* rutile tin(IV) oxide in P42/mnm, interstitial arsenic: r2SCAN meta-GGA (remark: the guest may have taken a host atom's site) As–O nearest-neighbour bond length for charge +3 1.75 Å